First-principles data

We ran DFT (PBEsol) on the Σ3 (111) symmetric tilt grain boundary about the [1-10] axis in CsCl-type NiAl, with Co substituting for Ni (GB solute coverage = 1.76 atoms nm⁻²) (remark: not checked against measurements) and found that its segregation energy relative to the equivalent site in bulk NiAl (negative if bound), most stable site is -0.04 eV.